DFT results

r2SCANh run on monoclinic Pb7STe6 (C2/m, monoclinic), neutral S self-interstitial (S_i), 42-atom supercell finished: calculated maximum bandgap in the neighbourhood of the Fermi energy = 1.236 eV, calculated E_gap (HOMO-LUMO) = 1.236 eV
evGW@r2SCAN run on monoclinic ordered In0.6Ga0.4As0.8Sb0.2 (Cm, monoclinic), neutral Ga-on-In antisite (Ga_In) (site 2 of 3), 30-atom supercell finished: calculated maximum bandgap in the neighbourhood of the Fermi energy = 0.414 eV, calculated E_gap (HOMO-LUMO) = 0.414 eV
HSE06 run on MoNCl3 (P-1), neutral N vacancy (site 2 of 2), 40-atom cell finished: calculated maximum bandgap in the neighbourhood of the Fermi energy = 0.993 eV, calculated E_gap (HOMO-LUMO) = 0.494 eV, net spin magnetic moment per cell = 3 μB
r2SCAN0 run on ilmenite NiTiO3 (R-3), Mo substituting for Ti, 12.5% Mo (remark: not the ground state; doubtful) finished: calculated maximum bandgap in the neighbourhood of the Fermi energy = 2.779 eV, calculated E_gap (HOMO-LUMO) = 2.779 eV, net spin magnetic moment per cell = 14 μB, maximum local spin moment = 1.759 μB
HSE06 run on Y6RuI10 (P-1), neutral Ar interstitial, 34-atom cell finished: calculated maximum bandgap in the neighbourhood of the Fermi energy = 1.604 eV, calculated E_gap (HOMO-LUMO) = 0.640 eV
PBE0 run on tetragonal Ba3SiO5 (I4/mcm, tetragonal), Mn incorporated on the Si sublattice (Mn_Si), 1/4 substitution finished: calculated maximum bandgap in the neighbourhood of the Fermi energy = 3.819 eV, calculated E_gap (HOMO-LUMO) = 3.819 eV, net spin magnetic moment per cell = 3 μB, maximum local spin moment = 2.454 μB
r2SCAN0 run on SrSn2As2 (R-3m) finished: calculated maximum bandgap in the neighbourhood of the Fermi energy = 0.861 eV, calculated E_gap (HOMO-LUMO) = 0.861 eV
evGW0@r2SCAN run on MgC2 (P42/mnm), Se substituting for C, 1 in 32 (remark: doubtful) finished: calculated maximum bandgap in the neighbourhood of the Fermi energy = 1.967 eV